{"compound": "otherwise clean Si0.75Ge0.25(001)-2×1", "system": "band of the bend of SiH bonded to three Si (2 modes per cell) at the reacting site before the step Cl* + H* → HCl(g) (at the two atoms of one dimer (Si-Cl and Si-H)), cell area 2.4 nm²", "method": "r2SCAN+rVV10", "harmonic wavenumber of the band's lowest mode [cm-1]": 604, "harmonic wavenumber of the band's highest mode [cm-1]": 624}
{"compound": "gaseous GaMe2I", "system": "name: iododimethylgallium", "method": "binary-encounter-Bethe (BEB) theory on G0W0 levels//ωB97X-D3(BJ)", "remark": "not checked against measurements", "total electron-impact ionization cross section at 70 eV [Å²]": 15.1, "total electron-impact ionization cross section at 100 eV [Å²]": 14.3, "total electron-impact ionization cross section at 200 eV [Å²]": 11.1, "total electron-impact ionization cross section at 500 eV [Å²]": 6.52, "total electron-impact ionization cross section at 1000 eV [Å²]": 4.01}
{"compound": "fluorinated m-ZrO2(-111) with 18.0 F/nm²", "system": "reaction Zr(NH2)3* + F* + NH3(g) → Zr(NH2)4* + HF(g) at a top Zr atom (originally bonded to 6 F; already out on the surface, 6.4 Å from its lattice site), restructured surface, 1.33 nm² supercell", "method": "HSE06-D3(BJ)//r2SCAN+rVV10", "remark": "not checked against measurements; a state may be metastable; includes a rearrangement of the surface; the surface has many rebuilt forms, and lower ones may exist; the surface is metastable, as it has a lower form", "reaction energy of the ligand's uptake [eV]": 0.85}
{"compound": "amorphous In-Zn oxide (In:Zn = 5:1)", "system": "O atom (of a hydroxyl; neighbours In at 2.26 Å (which has 6 O), In at 2.32 Å (5 O), In at 2.41 Å (6 O); H at 0.990 Å; 0.99 Å from the defect) at interstitial H (charge +1; as a hydroxyl; nearest metals In at 2.6 Å, In at 2.7 Å, In at 2.9 Å, In at 3.0 Å and In at 3.2 Å), 1 eV broadening, energy scale calibrated to ZnO's measured peak", "method": "r2SCAN with half a core hole", "remark": "such values missed their lab check; a learned potential made the glass", "onset of the O K-edge absorption (where the cross-section reaches 0.25 Mb) [eV]": 532.75, "centroid of the O K-edge absorption (over 528 to 548 eV) [eV]": 539.58, "peak energy of the O K-edge absorption (1st of 2 peaks) [eV]": 534.8, "peak energy of the O K-edge absorption (2nd of 2 peaks) [eV]": 539.6}
{"compound": "SiH3 on Si-terminated C54 TiSi2(111) with preadsorbed C6H6 (1.7 nm⁻²)", "system": "surface cell area 1.82 nm²", "method": "RPBE//rev-vdW-DF2", "remark": "the same calculation in rev-vdW-DF2 missed its lab check on clean surfaces", "formation energy (against SiH4(g) and H2(g)) [eV]": 0.05}
{"compound": "non-crystalline In–Ga–Zn oxide with [In]:[Ga]:[Zn] = 1:4:1", "system": "Ga atom (bonded to 5 O; to 4 O without the defect; 3.35 Å from the defect) at interstitial H (charge -1; as H on metal; nearest metals In at 1.8 Å, Ga at 2.2 Å, Ga at 2.5 Å, Ga at 2.7 Å and In at 2.8 Å)", "method": "r²SCAN", "remark": "not checked against measurements; a learned potential made the glass; usually not the lowest form at this charge; includes a lasting rearrangement of the glass; without the cell's charged background, about 0.2 eV higher per unit of positive charge; with the core hole its sign may differ", "initial-state Ga 1s binding-energy shift (relative to its element's mean in the defect-free film) [eV]": -0.23, "initial-state Ga 1s binding-energy shift (relative to the same atom without the defect) [eV]": -0.44}
{"compound": "GaAs (F-43m) at a substitutional P doping level of 6.9×10²⁰ cm⁻³ (As-site dopant fraction x = 3.12%)", "system": "neutral dopants in a periodic supercell, undoped r2SCAN lattice parameters, without SOC", "method": "LAK on r2SCAN geometries", "remark": "the same calculation in HSE06 missed its lab check", "calculated change in the band gap on doping (between the host-like band edges) [eV]": 0.010}
{"compound": "bare Re(0001)", "system": "ordered monolayer of the carboxylic acid C7H6O2 (R-COOH → RCOO* + ½ H2, R = phenyl), 4.36 molecules per nm², 2 per cell", "method": "BEEF-vdW on rev-vdW-DF2 geometries", "remark": "this kind of calculation missed its lab check; such changes were mostly too negative; a ring has leant over, and binds through its carbons", "change in work function on coating [eV]": -1.33}
{"compound": "α-Al2O3", "space_group": "R-3c", "system": "C on Al's site next to Zr on Al's site, charge -1, spin 1/2, about C1 symmetry, nucleus: O with 3 Al at 1.76 to 1.84 Å, 2.49 Å from the atom with the most spin", "method": "HSE", "remark": "this charge is never the stable one", "principal ¹⁷O hyperfine value (smallest in size) [MHz]": -33.2, "principal ¹⁷O hyperfine value (middle in size) [MHz]": -33.2, "principal ¹⁷O hyperfine value (largest in size) [MHz]": -54.8, "core-polarization part of the isotropic ¹⁷O hyperfine coupling [MHz]": 5.13}
{"compound": "amorphous InGaZnO4 with a surface OH density of 6.9 nm⁻²", "system": "band of the bend of OH bonded to Ga (mixed with the bend of OH bonded to two Zn; the lower in wavenumber of 2 such; one mode per cell) at the reacting site before the step O-H* + O-AlCl2* → (O)2AlCl* + HCl (earlier: AlCl3 monomer binds at O-H and loses Cl as HCl), cell area 1.2 nm²", "method": "r2SCAN+rVV10", "remark": "not checked against measurements; one small patch, and a learned potential made the glass; other bonds also changed, which the equation doesn't show", "infrared intensity (per cell, field normal to the surface) [km/mol]": 0.2}
{"compound": "amorphous SiOₓ with x = 1.5 (modelled as Si44O66)", "system": "reaction Si-O + H2 → Si-H + H-O of one molecule with one Si-O bond, at one 1.66 Å bond picked for a low transition state, with the attacked Si bonded to 2 O and 2 Si, and the leaving O to 2 Si at an angle of 147° to the bond", "method": "PBE0-D3(BJ) on r2SCAN+rVV10 geometries", "remark": "the glass is a bond-switching model", "calculated gap of the cell at Γ (before the molecule comes) [eV]": 4.58, "calculated gap of the cell at Γ (with the molecule beside it, before it reacts) [eV]": 4.59, "calculated gap of the cell at Γ (at the transition state) [eV]": 4.59, "calculated gap of the cell at Γ (in the product) [eV]": 4.60}
{"compound": "alpha-cristobalite SiO2 (101) surface carrying 4.9 × 10¹⁴ single silanols/cm²", "system": "band of the C-C stretch of CH bonded to two C and Ru (mixed with the bend of CH bonded to two C and Ru; C-C stretch of CH2 bonded to two C; the higher in wavenumber of 2 such; one mode per cell) at the reacting site before the step O-Ru(EtCp)* + N2H4 → O-Ru(NHNH2)* + EtCpH (earlier: Ru(EtCp)(dmpd) binds at O-H and loses dmpd as Hdmpd; dmpd = 2,4-dimethylpentadienyl), cell area 1.6 nm²", "method": "r2SCAN+rVV10", "mean length of the stretching bonds [Å]": 1.439, "Cartesian force constant between the bond's two atoms (along the bond) [eV/Å²]": 26.6, "share of the named motion in the band [%]": 32}